orthorhombic In4NiK (space group Cmcm, #63) was studied in DFT-r2SCAN, where its modulus of rigidity equals 25 GPa and its elastic modulus equals 62 GPa.
tetragonal AlFe5Si4 (space group P4/mmm, #123) was studied in DFT-r2SCAN, where its modulus of rigidity equals 158 GPa and its elastic modulus equals 393 GPa.